Calculated properties

Ac2SiO7C [No. 2] by r²SCAN → electric field gradient (EFG) Vzz at silicon nuclei 1.60 ×10²¹ V/m², (Vxx − Vyy)/Vzz at the Si site 0.84, electric field gradient (EFG) Vzz at carbon nuclei 3.05 ×10²¹ V/m², (Vxx − Vyy)/Vzz at the C site 0.06
Rh2NiFe [No. 139] by r²SCAN → electric field gradient (EFG) Vzz at rhodium nuclei 3.07 ×10²¹ V/m², (Vxx − Vyy)/Vzz at the Rh site 0.40
Ca2Ir2ZnGa3 [Cm] by r²SCAN → electric field gradient (EFG) Vzz at zinc nuclei 6.98 ×10²¹ V/m², (Vxx − Vyy)/Vzz at the Zn site 0.24, magnitude of e²qQ/h at the Zn site 20.6 MHz, highest Zn NQR frequency 6.11 MHz
SrNi2P2 [I4/mmm] by r²SCAN → electric field gradient (EFG) Vzz at strontium nuclei -1.12 ×10²¹ V/m², (Vxx − Vyy)/Vzz at the Sr site 0.00, magnitude of e²qQ/h at the Sr site 8.22 MHz, highest Sr NQR frequency 1.37 MHz, electric field gradient (EFG) Vzz at nickel nuclei 1.46 ×10²¹ V/m², (Vxx − Vyy)/Vzz at the Ni site 0.00